{"compound": "Ba3Au3Zn2", "space_group": "Cmcm", "method": "r²SCAN", "formation energy [eV per atom]": -0.61}
{"compound": "Cu56Si8N", "space_group": "F-43m", "system": "spin-unpolarized", "method": "r²SCAN", "formation energy [eV per atom]": 0.00}
{"compound": "rock-salt tungsten mononitride", "observed": "WN (phase not stated): formation enthalpy -24 kJ/mol, or -0.124 eV/atom", "method": "r²SCAN", "formation energy [eV per atom]": 0.30}
{"compound": "YNb2O6", "space_group": "C2/m", "method": "r²SCAN", "formation energy [eV per atom]": -3.14}